When a Ca<sub>La</sub> center in rhombohedral Ba<sub>2</sub>LaO<sub>6</sub>Ru (R-3) (1 in every 4 substituted) is calculated with DFT-PBE (remark: doubtful: the moment doesn't fit the electron count, so bands are partly filled on this k-mesh), the net μ<sub>spin</sub> per cell is 8.783 μ_B and the largest atomic spin magnetic moment is 1.863 μ_B.
We ran PBEsol+D3(BJ) on a neutral V<sub>Si</sub> center in stishovite (O<sub>2</sub>Si) (24-atom host supercell) (remark: doubtful: the moment doesn't fit the electron count, so bands are partly filled on this k-mesh) and found that its net μ<sub>spin</sub> per cell is 3.104 μ_B and its largest atomic spin magnetic moment is 0.508 μ_B.
We ran DFT-PBE on a neutral V<sub>Zn</sub> center in rhombohedral Al<sub>3</sub>GaO<sub>8</sub>Zn<sub>2</sub> (R-3m) (28-atom host supercell) and found that its net μ<sub>spin</sub> per cell is 2 μ_B and its largest atomic spin magnetic moment is 0.385 μ_B.
We ran SCAN on a Se<sub>Br</sub> center (13-fold site) in phosgenite-type Br<sub>2</sub>CO<sub>3</sub>Pb<sub>2</sub> (1 in every 8 substituted) (remark: doubtful) and found that its net μ<sub>spin</sub> per cell is 1 μ_B.
We ran PBE+D3 on a neutral H<sub>i</sub> center in monoclinic Ba<sub>4</sub>Cl<sub>7</sub>I (Pm) (24-atom host supercell) and found that its net μ<sub>spin</sub> per cell is 1 μ_B.
When a neutral Hf vacancy in HfZrO4 (P-4m2) (under +2.4% of biaxial strain in the (001) plane, 48-atom cell) is calculated with DFT-PBE, the net μ<sub>spin</sub> per cell is 4 μ_B and the largest atomic spin magnetic moment is 0.677 μ_B.
We ran AM05 on a Sb<sub>Pb</sub> center in tetragonal HfO<sub>6</sub>Pb<sub>2</sub>Ti (I4mm) (1 in every 8 substituted) (remark: doubtful: the moment doesn't fit the electron count, so bands are partly filled on this k-mesh) and found that its net μ<sub>spin</sub> per cell is 0.707 μ_B and its largest atomic spin magnetic moment is 0.393 μ_B.
We ran DFT (LDA) on O substituting for N (next to 3 Al and 3 Sc) in Sc3Al2N5 (R-3m) (20% O) (remark: doubtful) and found that its net μ<sub>spin</sub> per cell is 0.003 μ_B and its largest atomic spin magnetic moment is 0.001 μ_B.